## 4H-SiC, nickel substituting for silicon, 4H polytype, charge -2, spin 1, on the hexagonal site of Si, about C3v symmetry, nucleus: C with 3 Si at 1.81 Å and 1 Ni at 2.03 Å, 2.03 Å from the atom with the most spin
DD-PBE0 on HSE06 geometries results
¹³C Fermi contact term a: -2.62 MHz
b(¹³C) (where A∥ = a + 2b): 0.64 MHz
net spin within the atom's Voronoi cell: 0.027 electrons

## h-BN [#194], indium substituting for boron
HSE results
maximum stable charge state: 1 e
lowest stable charge state: -2 e

## Si(OCH3)4 + BH3 → SiH(OCH3)3 + BH2OCH3 TS (ligand exchange, gas phase), singlet path
ωB97X-D3(BJ) results
d(B–O) of the forming bond: 1.44 Å
Mayer bond order of the forming B-O bond: 0.90

## the reaction CCHCH(O)CC* → CCCHO* + CHC* on Ru(10-15)
r2SCAN+rVV10//rev-vdW-DF2 results
remark: not checked against measurements
ΔrE for separately adsorbed species: -0.75 eV

## Rh [Fm-3m], (5 -1 1) surface, unreconstructed, vicinal to (100)
LDA on rescaled PBEsol geometries results
remark: not checked against measurements
E_surf: 3.14 J/m^2

## dissociative electron capture by gaseous BH(CO) to form the BH⁻ anion and neutral CO
r2SCAN-D4//ωB97X-D3(BJ) results
remark: not checked against measurements
thermodynamic threshold energy at 0 K: 2.32 eV

## intermediate of the gas-phase reaction SiCl3(CH2CH2CH3) + Si(NH2)4 → SiCl2(NH2)(CH2CH2CH3) + SiCl(NH2)3, singlet, whose only reacting bonds are the old Si-N and the new Si-N, off the path; second reactant: a molecular model of an amino group; surface modeled: silicon nitride
r2SCAN-D4//ωB97X-D3(BJ) results
remark: not checked against measurements
ΔH_298 with respect to the isolated reactants: -5.7 kJ mol⁻¹

## amorphous In-Zn oxide (In:Zn = 1:1), O atom (neighbours Zn at 2.11 Å (which has 4 O), In at 2.12 Å (5 O), In at 2.15 Å (5 O), In at 2.22 Å (6 O); 3.47 Å from the defect) at an O vacancy (charge +1; the missing O was bonded to 3 In and 1 Zn; nearest metals Zn at 1.8 Å, In at 2.1 Å, In at 2.1 Å, In at 2.9 Å and In at 3.1 Å)
LAK on r2SCAN geometries results
remark: a learned potential made the glass; it may ionize in a larger cell; this form is never the stable one in HSE06
Ns↑ − Ns↓ in the atom's PAW sphere: 0.005 electrons
p component of the local spin magnetization in the PAW sphere: 0.049 electrons

## amorphous In-Ga-O with In:Ga = 1:5, Ga atom (bonded to 4 O; 3.88 Å from the defect) at an O vacancy holding one H (charge -1; as H on metal; the missing O was bonded to 3 Ga; nearest metals Ga at 2.1 Å, Ga at 2.2 Å, Ga at 2.3 Å, Ga at 3.1 Å and Ga at 3.7 Å)
r²SCAN results
remark: not checked against measurements; a learned potential made the glass; metals trap two of the electrons, and in HSE06 such forms are almost never as stable as charge +1; includes a lasting rearrangement of the glass; without the cell's charged background, about 0.2 eV higher per unit of positive charge; with the core hole its sign may differ
Ga 1s BE shift (initial state only) vs. mean Ga BE of the defect-free film: 0.24 eV
Ga 1s binding energy shift without final-state effects, relative to the same atom in the absence of the defect: 0.03 eV

## TiN(111) ending in a complete oxygen layer at the would-be nitrogen sites, with every third O atom bonded to H, reaction O-H* + HfI4 → O-HfI3* + HI, 0.93 nm² cell
r2SCAN+rVV10 results
transition-state Bader charge of the reacting H atom: 0.51 e
transition-state Bader charge of the reacting Hf atom: 2.26 e
transition-state Bader charge of the reacting I atom: -0.52 e

## one Se atom on free-standing graphene with a six-atom hole (one ring)
HSE06-D3(BJ) on r2SCAN+rVV10 geometries results
remark: barely checked against measurements
adsorption energy E_ads at the most favourable site (referenced to the free atom, positive means bound): 6.92 eV

## pristine Ir(111), C atom (bonded to H and 2 C, and to Ir of the surface; C-C 1.48 to 1.52 Å, C-surface Ir 2.12 Å; one of 3 alike) of intact adsorbed CpH, coverage 0.98 per nm²
r2SCAN+rVV10 results
bond distance R(C–H): 1.09 Å
height h above the top non-H atom of the adsorbate-free slab: 2.1 Å

## ZrSiO4 (amorphous), reaction Si-O + H2O → Si-OH + H-O of one molecule with one Si-O bond, at one 1.64 Å bond picked as typical, with the attacked Si bonded to 4 O, and the leaving O to 1 Si and 2 Zr at angles of 113° and 132° to the bond
PBE0-D3(BJ) on r2SCAN+rVV10 geometries results
remark: barely checked against measurements; a learned potential made the glass; other bonds change too; probably about 0.2 eV too low, to judge by coupled cluster on molecules; the search is unsure in glasses with a metal; the highest of 3 saddles; the H passes by way of another atom; a higher saddle may lie on the way
saddle-point energy (isolated molecule + pristine glass taken as zero): 1.15 eV

## polar orthorhombic (Pca21) Hf0.5Zr0.5O2 with Y on 6.25% of the cation sites and compensating vacancies on 1.56% of the O sites, (111) film at 0% biaxial strain, one quasi-random Hf15Zr15Y2O63 cell, uniform polarization reversal with the polar and spacer layers swapping roles
r²SCAN results
remark: not checked against measurements
ferroelectric switching energy barrier: 47.4 meV per formula unit
relative energy of the reversed state (initial state = 0, dopants not redistributed): 15.9 meV per formula unit
Ps = ΔP/2 along the c axis: 46.7 μC/cm²

## OH adsorbed on F-precovered Mo(110) with 7.1 F atoms per nm², 1.12 nm² cell
rev-vdW-DF2 results
remark: this method missed its lab check on clean surfaces
formation energy ΔEf with respect to gaseous H2O and H2: -1.20 eV
E_ads − E_ads(clean surface), positive if weaker: 0.21 eV

## Mo(110)/TaN(001)/Mo(110) stack (bcc Mo, 4 atomic planes of rocksalt TaN), listed from the bottom up, matched at 7:5:7 surface cells, strained by up to 0.9%, each crystal's close-packed rows turned from the last one's by 9° then 9°
r²SCAN results
remark: an idealized interface
net sheet charge density of the lower Mo (Bader partitioning): -0.4 e/nm²
net charge per unit area of the TaN from Bader analysis: 0.7 e/nm²
electrons lost per unit area by the upper Mo (Bader analysis, negative if gained): -0.4 e/nm²

## Zn/Hf co-substituted wurtzite AlN with cation-site fractions of 12.5% Zn and 12.5% Hf, stress-free, one quasi-random Al36Zn6Hf6N48 cell
r²SCAN results
static k value perpendicular to the c-axis at fixed strain: 9.06
static dielectric tensor component ε33 at fixed strain: 13.07

## alpha-As2Te3 [C2/m], Ge on As's site, on the 4i site with 6 Te neighbours at a mean 2.87 Å
r2SCAN+rVV10 results
closest germanium–tellurium distance, charge state +1: 2.58 Å
Ge dopant offset from the lattice site at q = +1: 0.91 Å
closest germanium–tellurium distance, charge state -1: 2.80 Å
Ge dopant offset from the lattice site at q = -1: 0.07 Å

## the gas-phase dissociation Bi(vinyl)3 → Bi(vinyl)2 + C2H3
CCSD(T)//ωB97X-D3(BJ) results
remark: not checked against measurements
bond strength (BDE, 0 K): 2.40 eV

## AlH2F(a) → AlH2(a) + F(a) on the Al-terminated (100) face of RuAl
r2SCAN+rVV10//rev-vdW-DF2 results
remark: the same calculation in rev-vdW-DF2 missed its lab check
forward activation barrier from the adsorbed reactant: 1.05 eV
TS energy vs. gas-phase reactant: -1.61 eV

## a-In-Ga-Zn-O (In:Ga:Zn = 1:1:2) containing an H_i defect, charge +1, as a hydroxyl whose O is bonded to Zn at 1.98 Å, Zn at 2.05 Å, In at 2.33 Å, with the next O 1.61 Å from H
r²SCAN results
remark: a learned potential made the glass; this method's wavenumbers just missed their lab check
ω(O-H), harmonic stretch: 2964 cm⁻¹
interatomic distance of the O–H bond: 1.002 Å
QTAIM charge of H: 0.61 e

## W adatom on a freestanding 2H-MoS2 monolayer
r2SCAN+rVV10 results
remark: the same atoms are lower as another defect; such values missed their lab check
charge-state transition level (0/−1) referenced to the VBM: 1.73 eV
charge-state transition level (0/−1) under the CBM: 0.04 eV
Fermi-level position of the 0/-1 charge-state transition, with the vacuum level as zero: -4.43 eV

## a-InGaZnO4, O atom (bonded to 3 In; 2.53 Å from the defect) at an O vacancy holding one H (charge +1; as H on metal; the missing O was bonded to 3 In and 1 Ga; nearest metals In at 1.9 Å, In at 2.1 Å, Ga at 2.4 Å, In at 2.4 Å and Ga at 3.3 Å)
r²SCAN results
remark: such values missed their lab check; a learned potential made the glass; includes a lasting rearrangement of the glass
¹⁷O quadrupolar coupling constant C_Q: 5.74 MHz
quadrupole asymmetry parameter η: 0.05

## Co [#225], pair of oxygen interstitials, 108-site supercell, 4.30 Å apart, sharing no host neighbours, each O beside 6 Co, parallel moments
RPBE on rescaled r2SCAN geometries results
remark: not checked against measurements
binding energy (positive for attraction): -0.020 eV